Computed values

PBEsol, with HSE06's band energies gives AlCuTe4Zn2 in I-42m an acoustic-mode share of the resistance to electron transport, to the nearest 5 percent of 5 %, an electron momentum relaxation time of 97 fs, an electron mobility along the highest-mobility axis (full matrix elements) of 1200 cm²/(V s), an abs(S) at n_e = 10¹⁸ cm⁻³ (same model) of 220 μV/K, a HSE06 electron DOS effective mass of 0.13 m_e and an ab-plane electron mobility μ_e for tetragonal, trigonal or hexagonal symmetry of 1200 cm²/(V s).

PBEsol, with HSE06's band energies predicts that orthorhombic perovskite praseodymium indate has an acoustic-mode share of the resistance to electron transport, to the nearest 5 percent of 0.00 %, an electron momentum relaxation time of 21 fs, an electron mobility along the highest-mobility axis (full matrix elements) of 110 cm²/(V s), an abs(S) at n_e = 10¹⁸ cm⁻³ (same model) of 320 μV/K, a HSE06 electron DOS effective mass of 0.39 m_e and a weighted electron mobility μ(m*_DOS/m_e)^(3/2) of 23 cm²/(V s).

PBEsol, with HSE06's band energies predicts that chalcopyrite zinc silicon arsenide has an acoustic-mode share of the resistance to electron transport, to the nearest 5 percent of 15 %, an electron momentum relaxation time of 94 fs, an electron mobility along the highest-mobility axis (full matrix elements) of 570 cm²/(V s), an abs(S) at n_e = 10¹⁸ cm⁻³ (same model) of 390 μV/K, a HSE06 electron DOS effective mass of 0.53 m_e and an ab-plane electron mobility μ_e for tetragonal, trigonal or hexagonal symmetry of 570 cm²/(V s).

PBEsol, with HSE06's band energies predicts that BaCdFP in P4/nmm has an acoustic-mode share of the resistance to electron transport, to the nearest 5 percent of 5 %, an electron momentum relaxation time of 16 fs, an electron mobility along the highest-mobility axis (full matrix elements) of 130 cm²/(V s), an abs(S) at n_e = 10¹⁸ cm⁻³ (same model) of 330 μV/K, a HSE06 electron DOS effective mass of 0.38 m_e and an ab-plane electron mobility μ_e for tetragonal, trigonal or hexagonal symmetry of 130 cm²/(V s).

PBEsol, with HSE06's band energies predicts that Ag2Ga2S3Se in C2 has an acoustic-mode share of the resistance to electron transport, to the nearest 5 percent of 5 %, an electron momentum relaxation time of 64 fs, an electron mobility along the highest-mobility axis (full matrix elements) of 640 cm²/(V s), an abs(S) at n_e = 10¹⁸ cm⁻³ (same model) of 240 μV/K, a HSE06 electron DOS effective mass of 0.18 m_e and a relative contribution of acoustic modes to the resistivity of holes, to the nearest 5% of 5 %.

PBEsol, with HSE06's band energies predicts that Ga2MgN4Si in I-42m has an acoustic-mode share of the resistance to electron transport, to the nearest 5 percent of 15 %, an electron momentum relaxation time of 120 fs, an electron mobility along the highest-mobility axis (full matrix elements) of 720 cm²/(V s), an abs(S) at n_e = 10¹⁸ cm⁻³ (same model) of 290 μV/K, a HSE06 electron DOS effective mass of 0.29 m_e and an ab-plane electron mobility μ_e for tetragonal, trigonal or hexagonal symmetry of 720 cm²/(V s).

PBEsol, with HSE06's band energies gives ScAlO3 perovskite in Pnma an acoustic-mode share of the resistance to electron transport, to the nearest 5 percent of 10 %, an electron momentum relaxation time of 7 fs, an electron mobility along the highest-mobility axis (full matrix elements) of 6 cm²/(V s), an abs(S) at n_e = 10¹⁸ cm⁻³ (same model) of 670 μV/K, a HSE06 electron DOS effective mass of 6.55 m_e and a weighted electron mobility μ(m*_DOS/m_e)^(3/2) of 61 cm²/(V s).

PBEsol, with HSE06's band energies gives Ba2O5Sc2 in Pbam an acoustic-mode share of the resistance to electron transport, to the nearest 5 percent of 5 %, an electron momentum relaxation time of 10 fs, an electron mobility along the highest-mobility axis (full matrix elements) of 22 cm²/(V s), an abs(S) at n_e = 10¹⁸ cm⁻³ (same model) of 450 μV/K, a HSE06 electron DOS effective mass of 1.10 m_e and a weighted electron mobility μ(m*_DOS/m_e)^(3/2) of 18 cm²/(V s).

PBEsol, with HSE06's band energies predicts that barium zincate in P3_121 has an acoustic-mode share of the resistance to electron transport, to the nearest 5 percent of 5 %, an electron momentum relaxation time of 15 fs, an electron mobility along the highest-mobility axis (full matrix elements) of 72 cm²/(V s), an abs(S) at n_e = 10¹⁸ cm⁻³ (same model) of 330 μV/K, a HSE06 electron DOS effective mass of 0.39 m_e and an ab-plane electron mobility μ_e for tetragonal, trigonal or hexagonal symmetry of 62 cm²/(V s).

PBEsol, with HSE06's band energies gives strontium zinc oxide in Pnma an acoustic-mode share of the resistance to electron transport, to the nearest 5 percent of 0.00 %, an electron momentum relaxation time of 24 fs, an electron mobility along the highest-mobility axis (full matrix elements) of 130 cm²/(V s), an abs(S) at n_e = 10¹⁸ cm⁻³ (same model) of 300 μV/K, a HSE06 electron DOS effective mass of 0.34 m_e and a relative contribution of acoustic modes to the resistivity of holes, to the nearest 5% of 5 %.

PBEsol, with HSE06's band energies gives delafossite silver aluminate in R-3m an acoustic-mode share of the resistance to electron transport, to the nearest 5 percent of 20 %, an electron momentum relaxation time of 41 fs, an electron mobility along the highest-mobility axis (full matrix elements) of 240 cm²/(V s), an abs(S) at n_e = 10¹⁸ cm⁻³ (same model) of 390 μV/K, a HSE06 electron DOS effective mass of 0.65 m_e and an ab-plane electron mobility μ_e for tetragonal, trigonal or hexagonal symmetry of 81 cm²/(V s).

PBEsol, with HSE06's band energies gives platinum disulfide in R-3m an acoustic-mode share of the resistance to electron transport, to the nearest 5 percent of 35 %, an electron momentum relaxation time of 49 fs, an electron mobility along the highest-mobility axis (full matrix elements) of 180 cm²/(V s), an abs(S) at n_e = 10¹⁸ cm⁻³ (same model) of 510 μV/K, a HSE06 electron DOS effective mass of 1.90 m_e and an in-plane electron mobility (ab plane) of 180 cm²/(V s).

PBEsol, with HSE06's band energies gives cadmium metaarsenate in P-31m an acoustic-mode share of the resistance to electron transport, to the nearest 5 percent of 0.00 %, an electron momentum relaxation time of 28 fs, an electron mobility along the highest-mobility axis (full matrix elements) of 190 cm²/(V s), an abs(S) at n_e = 10¹⁸ cm⁻³ (same model) of 290 μV/K, a HSE06 electron DOS effective mass of 0.29 m_e and an ab-plane electron mobility μ_e for tetragonal, trigonal or hexagonal symmetry of 190 cm²/(V s).

PBEsol, with HSE06's band energies gives tungsten disulfide in P6_3/mmc an acoustic-mode share of the resistance to electron transport, to the nearest 5 percent of 25 %, an electron momentum relaxation time of 96 fs, an electron mobility along the highest-mobility axis (full matrix elements) of 390 cm²/(V s), an abs(S) at n_e = 10¹⁸ cm⁻³ (same model) of 470 μV/K, a HSE06 electron DOS effective mass of 1.52 m_e and a relative contribution of acoustic modes to the resistivity of holes, to the nearest 5% of 70 %.

PBEsol, with HSE06's band energies predicts that Lu2CdS4 in Fd-3m has an acoustic-mode share of the resistance to electron transport, to the nearest 5 percent of 0.00 %, an electron momentum relaxation time of 26 fs, an electron mobility along the highest-mobility axis (full matrix elements) of 160 cm²/(V s), an abs(S) at n_e = 10¹⁸ cm⁻³ (same model) of 280 μV/K, a HSE06 electron DOS effective mass of 0.26 m_e and a weighted electron mobility μ(m*_DOS/m_e)^(3/2) of 22 cm²/(V s).

PBEsol, with HSE06's band energies predicts that chalcopyrite BeP2Si has an acoustic-mode share of the resistance to electron transport, to the nearest 5 percent of 35 %, an electron momentum relaxation time of 110 fs, an electron mobility along the highest-mobility axis (full matrix elements) of 570 cm²/(V s), an abs(S) at n_e = 10¹⁸ cm⁻³ (same model) of 440 μV/K, a HSE06 electron DOS effective mass of 0.84 m_e and an ab-plane electron mobility μ_e for tetragonal, trigonal or hexagonal symmetry of 570 cm²/(V s).

PBEsol, with HSE06's band energies predicts that HgCd2SeS2 in Cmc21 has an acoustic-mode share of the resistance to electron transport, to the nearest 5 percent of 0.00 %, an electron momentum relaxation time of 60 fs, an electron mobility along the highest-mobility axis (full matrix elements) of 850 cm²/(V s), an abs(S) at n_e = 10¹⁸ cm⁻³ (same model) of 210 μV/K, a HSE06 electron DOS effective mass of 0.12 m_e and a weighted electron mobility μ(m*_DOS/m_e)^(3/2) of 34 cm²/(V s).

PBEsol, with HSE06's band energies predicts that ordered ZnTe0.5S0.5 in I-42d has an acoustic-mode share of the resistance to electron transport, to the nearest 5 percent of 0.00 %, an electron momentum relaxation time of 71 fs, an electron mobility along the highest-mobility axis (full matrix elements) of 770 cm²/(V s), an abs(S) at n_e = 10¹⁸ cm⁻³ (same model) of 220 μV/K, a HSE06 electron DOS effective mass of 0.15 m_e and an ab-plane electron mobility μ_e for tetragonal, trigonal or hexagonal symmetry of 760 cm²/(V s).

PBEsol, with HSE06's band energies gives Zn3BeTe4 in I-42m (carriers: both) an acoustic-mode share of the resistance to electron transport, to the nearest 5 percent of 5 %, a HSE06 electron DOS effective mass of 0.28 m_e, a μ_p along the axis of maximum hole mobility, from full matrix elements of 160 cm²/(V s), a μ_h ⊥ c (tetragonal, trigonal or hexagonal) of 160 cm²/(V s), a hole mobility parallel to the c axis of a uniaxial crystal of 150 cm²/(V s) and a product of the hole mobility and the 3/2 power of the relative DOS effective mass of 69 cm²/(V s).

PBEsol, with HSE06's band energies gives α′-gallium(III) sulfide in Cc an acoustic-mode share of the resistance to electron transport, to the nearest 5 percent of 5 %, an electron momentum relaxation time of 27 fs, an electron mobility along the highest-mobility axis (full matrix elements) of 180 cm²/(V s), an abs(S) at n_e = 10¹⁸ cm⁻³ (same model) of 300 μV/K, a HSE06 electron DOS effective mass of 0.29 m_e and a weighted electron mobility μ(m*_DOS/m_e)^(3/2) of 24 cm²/(V s).

PBEsol, with HSE06's band energies gives LaNa3O3 in Pm-3m an acoustic-mode share of the resistance to electron transport, to the nearest 5 percent of 0.00 %, an electron momentum relaxation time of 21 fs, an electron mobility along the highest-mobility axis (full matrix elements) of 82 cm²/(V s), an abs(S) at n_e = 10¹⁸ cm⁻³ (same model) of 340 μV/K, a HSE06 electron DOS effective mass of 0.44 m_e and a weighted electron mobility μ(m*_DOS/m_e)^(3/2) of 24 cm²/(V s).

PBEsol, with HSE06's band energies gives AlIn2P3 in I-4m2 an acoustic-mode share of the resistance to electron transport, to the nearest 5 percent of 0.00 %, an electron momentum relaxation time of 170 fs, an electron mobility along the highest-mobility axis (full matrix elements) of 2200 cm²/(V s), an abs(S) at n_e = 10¹⁸ cm⁻³ (same model) of 200 μV/K, a HSE06 electron DOS effective mass of 0.14 m_e and an ab-plane electron mobility μ_e for tetragonal, trigonal or hexagonal symmetry of 2200 cm²/(V s).

PBEsol, with HSE06's band energies predicts that Bi2OS2 in P4/nmm has an acoustic-mode share of the resistance to electron transport, to the nearest 5 percent of 5 %, an electron momentum relaxation time of 23 fs, an electron mobility along the highest-mobility axis (full matrix elements) of 360 cm²/(V s), an abs(S) at n_e = 10¹⁸ cm⁻³ (same model) of 430 μV/K, a HSE06 electron DOS effective mass of 1.10 m_e and an in-plane electron mobility (ab plane) of 360 cm²/(V s).

PBEsol, with HSE06's band energies predicts that pyroxene-type BiGaO3 has an acoustic-mode share of the resistance to electron transport, to the nearest 5 percent of 0.00 %, an electron momentum relaxation time of 21 fs, an electron mobility along the highest-mobility axis (full matrix elements) of 100 cm²/(V s), an abs(S) at n_e = 10¹⁸ cm⁻³ (same model) of 320 μV/K, a HSE06 electron DOS effective mass of 0.36 m_e and a weighted electron mobility μ(m*_DOS/m_e)^(3/2) of 21 cm²/(V s).

PBEsol, with HSE06's band energies gives InAl3N4 in Cm an acoustic-mode share of the resistance to electron transport, to the nearest 5 percent of 30 %, an electron momentum relaxation time of 120 fs, an electron mobility along the highest-mobility axis (full matrix elements) of 840 cm²/(V s), an abs(S) at n_e = 10¹⁸ cm⁻³ (same model) of 290 μV/K, a HSE06 electron DOS effective mass of 0.27 m_e and a weighted electron mobility μ(m*_DOS/m_e)^(3/2) of 110 cm²/(V s).

PBEsol, with HSE06's band energies predicts that CdLaOSb in P4/nmm has an acoustic-mode share of the resistance to electron transport, to the nearest 5 percent of 15 %, an electron momentum relaxation time of 18 fs, an electron mobility along the highest-mobility axis (full matrix elements) of 41 cm²/(V s), an abs(S) at n_e = 10¹⁸ cm⁻³ (same model) of 520 μV/K, a HSE06 electron DOS effective mass of 2.06 m_e and an ab-plane electron mobility μ_e for tetragonal, trigonal or hexagonal symmetry of 21 cm²/(V s).

PBEsol, with HSE06's band energies gives BCsP2Rb2 in C2/c an acoustic-mode share of the resistance to electron transport, to the nearest 5 percent of 0.00 %, an electron momentum relaxation time of 10 fs, an electron mobility along the highest-mobility axis (full matrix elements) of 37 cm²/(V s), an abs(S) at n_e = 10¹⁸ cm⁻³ (same model) of 400 μV/K, a HSE06 electron DOS effective mass of 0.51 m_e and a weighted electron mobility μ(m*_DOS/m_e)^(3/2) of 13 cm²/(V s).

PBEsol, with HSE06's band energies predicts that cadmium indium sulfide in Fd-3m has an acoustic-mode share of the resistance to electron transport, to the nearest 5 percent of 0.00 %, an electron momentum relaxation time of 48 fs, an electron mobility along the highest-mobility axis (full matrix elements) of 550 cm²/(V s), an abs(S) at n_e = 10¹⁸ cm⁻³ (same model) of 210 μV/K, a HSE06 electron DOS effective mass of 0.15 m_e and a weighted electron mobility μ(m*_DOS/m_e)^(3/2) of 31 cm²/(V s).

PBEsol, with HSE06's band energies gives NaSe2Tb in R-3m an acoustic-mode share of the resistance to electron transport, to the nearest 5 percent of 0.00 %, an electron momentum relaxation time of 11 fs, an electron mobility along the highest-mobility axis (full matrix elements) of 46 cm²/(V s), an abs(S) at n_e = 10¹⁸ cm⁻³ (same model) of 490 μV/K, a HSE06 electron DOS effective mass of 1.24 m_e and an ab-plane electron mobility μ_e for tetragonal, trigonal or hexagonal symmetry of 46 cm²/(V s).